DFT-HSE06 predicts that Ge at the Ti position (Ge<sub>Ti</sub>) in tetragonal BTO [No. 99] (remark: the perfect host is probably unstable at 0 K; this charge state isn't settled) has a nearest-neighbour Ge–O distance, charge state -2 of 1.98 Å and a Ge dopant offset from the lattice site at q = -2 of 0.13 Å. DD-RSH-CAM predicts that Ge at the Zr position (Ge<sub>Zr</sub>) in ordered Hf<sub>0.5</sub>Zr<sub>0.5</sub>O<sub>2</sub> [No. 4] (an ordered alloy) has a nearest-neighbour Ge–O distance, charge state +2 of 1.81 Å, a Ge dopant offset from the lattice site at q = +2 of 0.36 Å, a nearest-neighbour Ge–O distance, charge state 0 of 1.85 Å, a Ge dopant offset from the lattice site at q = 0 of 0.24 Å, a nearest-neighbour Ge–O distance, charge state -2 of 1.94 Å and a Ge dopant offset from the lattice site at q = -2 of 0.31 Å.